* AlV4MgC2 (P-6m2), Tl substituting for Al (Tl_Al), sublattice concentration 1/4: r2SCAN+rVV10+SOC substitution energy E_sub 1.3 eV
* Ag2SeO4 (Fddd), Zn substituting for Ag, 1 in 8: PET-OMAD-S (machine-learned potential) substitution energy E_sub -1.3 eV